Simulation summary

ωB97M-V/SMD//B3LYP-D4 with no outer waters run on [Ru(SO4)(H2O)5] (solvent: water), octahedral, singlet, ligand bound by 1 sulfuryl O; ligand, in any protonation state: sulfate (remark: a structure keeps a stray imaginary mode) finished: Wiberg bond order from Ru to the ligand's sulfuryl O = 0.34, Ru–Ow Wiberg bond index (min) = 0.27, largest Ru–water Wiberg bond order = 0.31